Calculated properties

Formula & Case & Functional & Remark & Total electron ionization cross section at 70 eV [Å²] & Total electron ionization cross section at 100 eV [Å²] & Total electron ionization cross section at 200 eV [Å²] & Total electron ionization cross section at 500 eV [Å²] & Total electron ionization cross section at 1000 eV [Å²] \\
\hline
gaseous FeBr(CO)4 & name: bromotetracarbonyliron & binary-encounter-Bethe (BEB) theory on Hartree-Fock orbitals with an ωB97M-V threshold & not checked against measurements; Hartree-Fock's electronic state may differ from DFT's & 15.6 & 16.0 & 13.8 & 8.69 & 5.45 \\
gaseous TeBr(NH2) & name: amidobromotellurium & binary-encounter-Bethe (BEB) theory on Hartree-Fock orbitals with an ωB97M-V threshold & not checked against measurements & 11.4 & 10.7 & 7.99 & 4.49 & 2.67 \\
gaseous GeHCl & name: chlorogermylene & binary-encounter-Bethe (BEB) theory on Hartree-Fock orbitals with an ωB97M-V threshold & not checked against measurements & 7.34 & 6.82 & 5.05 & 2.80 & 1.66 \\
gaseous InCl2(OPh) & name: dichloro(phenoxo)indium & binary-encounter-Bethe (BEB) theory on Hartree-Fock orbitals with an ωB97M-V threshold & not checked against measurements & 22.5 & 22.1 & 17.9 & 10.7 & 6.58 \\
gaseous PH2Me & name: methylphosphine & binary-encounter-Bethe (BEB) theory on Hartree-Fock orbitals with an ωB97M-V threshold & not checked against measurements & 7.37 & 6.96 & 5.27 & 2.98 & 1.78 \\
gaseous GaCl(OiPr) & name: chloro(isopropoxo)gallium & binary-encounter-Bethe (BEB) theory on Hartree-Fock orbitals with an ωB97M-V threshold & not checked against measurements & 14.9 & 14.7 & 11.9 & 7.24 & 4.48 \\
gaseous In(CF3)2 & name: bis(trifluoromethyl)indium & binary-encounter-Bethe (BEB) theory on Hartree-Fock orbitals with an ωB97M-V threshold & not checked against measurements & 10.9 & 11.8 & 11.1 & 7.46 & 4.80 \\
gaseous HfPh(OMe)3 & name: trimethoxo(phenyl)hafnium & binary-encounter-Bethe (BEB) theory on Hartree-Fock orbitals with an ωB97M-V threshold & not checked against measurements; Hartree-Fock's electronic state may differ from DFT's & 29.2 & 28.8 & 23.4 & 14.0 & 8.52 \\
gaseous FeCpH & name: (cyclopentadienyl)hydridoiron & binary-encounter-Bethe (BEB) theory on Hartree-Fock orbitals with an ωB97M-V threshold & not checked against measurements; Hartree-Fock's electronic state may differ from DFT's & 14.0 & 13.7 & 11.1 & 6.73 & 4.15 \\
gaseous BH(CO) & name: carbonylhydridoboron & binary-encounter-Bethe (BEB) theory on Hartree-Fock orbitals with an ωB97M-V threshold & not checked against measurements & 4.98 & 4.93 & 4.02 & 2.42 & 1.48 \\
gaseous Ti(NH2)4 & name: tetraamidotitanium & binary-encounter-Bethe (BEB) theory on Hartree-Fock orbitals with an ωB97M-V threshold & not checked against measurements; Hartree-Fock's electronic state may differ from DFT's & 14.3 & 14.1 & 11.4 & 6.82 & 4.17 \\
gaseous AlMe3(PMe3) & name: trimethyl(trimethylphosphine)aluminium & binary-encounter-Bethe (BEB) theory on Hartree-Fock orbitals with an ωB97M-V threshold & not checked against measurements & 24.8 & 23.7 & 18.3 & 10.5 & 6.27 \\